Simulation summary

We ran a photovoltaic cell's simulation (drift-diffusion, with HSE06's gap and AMSET on r2SCAN's bands) on MgCdGe2P4 (Pc) and found that its PCE under a 520 nm laser is 43.0 %, its fill factor under 520 nm laser illumination is 78 %, its zero-bias spectral responsivity (SR) at a laser wavelength of 520 nm is 381 mA/W and its V_oc under 520 nm laser irradiation is 1.44 V.

We ran a photovoltaic cell's simulation (drift-diffusion, with HSE06's gap and AMSET on r2SCAN's bands) on Cs3BiTe3 (P213, no. 198) (light: 520, lifetime: 1, gap: HSE06, bands: semilocal) and found that its PCE under a 520 nm laser is 41.9 %, its V_oc under 520 nm laser irradiation is 1.33 V, its zero-bias spectral responsivity (SR) at a laser wavelength of 520 nm is 390 mA/W and its fill factor under 520 nm laser illumination is 81 %.